Task: estimate the r²SCAN on r²SCAN+rVV10 geometries result for a C atom (in C3H6O; bonded to 3 H and C; one of 2 alike) of reacted acetone (turned into C4H9O (with CH3 from the slab, on Si)) on (101) surface of α-cristobalite SiO<sub>2</sub> bearing 2.4 trimethylsiloxy and 2.4 OH groups per square nanometer (adsorbed at an areal density of 0.61/nm²) (remark: one of several forms of this termination; other products may be lower).
Answer: ground-state Bader charge of C 0.01 e, net Bader charge of the core-ionized carbon atom, core-hole charge included -1.12 e and Bader electrons gained by the adsorbate upon core-hole creation (overestimates the charge transfer) 0.23

Task: estimate the r²SCAN on r²SCAN+rVV10 geometries result for a C atom (in C6H14N; bonded to H, N and 2 C; one of 2 alike) of the adsorbed product of the step SiH3(NiPr2) → SiH3* + NiPr2* on adsorbate-free Ru(0001) (adsorbed at an areal density of 0.99/nm²) (remark: the product may have lower forms).
Answer: ground-state Bader charge of C 0.42 e, net Bader charge of the core-ionized carbon atom, core-hole charge included -0.68 e and Bader electrons gained by the adsorbate upon core-hole creation (overestimates the charge transfer) 0.62

Q: What does r²SCAN on r²SCAN+rVV10 geometries give for a C atom (bonded to 2 H, C and Ru; one of 2 alike) of intact adsorbed tricarbonyl(2,3-dimethylbutadiene)ruthenium on (-111)-oriented monoclinic HfO<sub>2</sub> after surface hydroxylation (2.3 × 10¹⁴ terminal and 2.3 × 10¹⁴ bridging OH groups/cm²) (adsorbed at an areal density of 0.76/nm²)?
A: The ground-state Bader charge of C is -0.20 e, the net Bader charge of the core-ionized carbon atom, core-hole charge included is -1.19 e and the Bader electrons gained by the adsorbate upon core-hole creation (overestimates the charge transfer) is 0.07.